Computed values

| Compound | Space group | Case | Theory | Remark | Result |
|---|---|---|---|---|---|
| Al2 Pt1 | Fm-3m, #225 | random substitution of platinum by aluminum, concentration 17% on the platinum sublattice, 5.8 per 100 sites overall | r2SCAN on PBEsol geometries | - | rough share of the projected density of states at the Fermi level (on Al) 36 %; rough share of the projected density of states at the Fermi level (on Pt) 64 % |
| Si1 Ti1 | Pnma, #62 | random distribution of interstitial carbon, 6.2 defects per 100 lattice sites | r2SCAN on PBEsol geometries | the interstitials may not be on their most stable site | rough share of the projected density of states at the Fermi level (on Ti) 93 %; rough share of the projected density of states at the Fermi level (on Si) 5 %; rough share of the projected density of states at the Fermi level (on C) 2 % |
| N1 Ti1 | Fm-3m, #225 | random substitution of titanium by tantalum, concentration 24% on the titanium sublattice, 12.0 per 100 sites overall | r2SCAN on PBEsol geometries | - | rough share of the projected density of states at the Fermi level (on Ti) 72 %; rough share of the projected density of states at the Fermi level (on N) 12 %; rough share of the projected density of states at the Fermi level (on Ta) 17 % |
| Al | Fm-3m, #225 | random substitution of aluminum by tantalum, 12.0 defects per 100 lattice sites | r2SCAN on PBEsol geometries | - | rough share of the projected density of states at the Fermi level (on Al) 39 %; rough share of the projected density of states at the Fermi level (on Ta) 61 % |